Calculated properties

A Ga atom (bonded to 5 O; 3.43 Å from the defect) at an O vacancy holding one H (charge -1; as H on metal; the missing O was bonded to 3 Ga; nearest metals Ga at 1.7 Å, Ga at 1.8 Å, Ga at 2.5 Å, Ga at 3.0 Å and Ga at 3.7 Å) in non-crystalline Ga₂O₃ was studied in HSE06 on r²SCAN geometries (remark: such values missed their lab check; a learned potential made the glass; metals trap two of the electrons, and in HSE06 such forms are almost never as stable as charge +1), where its ⁷¹Ga NMR quadrupolar coupling parameter C_Q equals -19.5 MHz.

A Ga atom (bonded to 4 O at 1.77 to 1.85 Å) in InGaZnO₄ (amorphous, low density, 5.24 g/cm³) (defect-free quenched configuration #5) was studied in r²SCAN with semicore states (remark: such values missed their lab check; a learned potential made the glass), where its ⁷¹Ga NMR quadrupolar coupling parameter C_Q equals -16.3 MHz.

A Ga atom (bonded to 4 O; 3.86 Å from the defect) at interstitial H (charge +1; as a hydroxyl; nearest metals In at 2.4 Å, Ga at 2.5 Å, In at 2.6 Å, Ga at 3.0 Å and Ga at 3.4 Å) in amorphous In-Ga oxide (In:Ga = 1:5) was studied in LAK on r²SCAN geometries (remark: such values missed their lab check; a learned potential made the glass), where its ⁷¹Ga NMR quadrupolar coupling parameter C_Q equals -13.5 MHz.

A Ga atom (bonded to 4 O at 1.81 to 1.88 Å) (the lower in coupling of 2 such) in amorphous mixed oxide of indium, gallium and zinc in the atomic proportions 1:3:2 (defect-free quenched configuration #7) was studied in r2SCAN (remark: such values missed their lab check; a learned potential made the glass), where its ⁷¹Ga NMR quadrupolar coupling parameter C_Q equals -12.5 MHz and its EFG tensor asymmetry equals 0.43.